Computed values

| Compound | Case | Theory | Remark | Core-level F 1s binding-energy shift relative to F bonded to C in gaseous C4F6, F-C 1.31 Å [eV] |
|---|---|---|---|---|
| beta-Si3N4 (0001) (clean surface) | F atom (in C2F3; bonded to C; F-C 1.37 Å; one of 2 alike) of reacted hexafluorobutadiene (split into C2F3 (on N and Si), C2F2 (on N and Si) and F (on Si)), θ = 0.67 nm⁻² | PBEsol ΔSCF on r2SCAN+rVV10 geometries | not checked against measurements; the surface is metastable, as it has a lower form; other products may be lower; less sure, as electrons probably drifted into a level that the hole pulls down | -2.64 |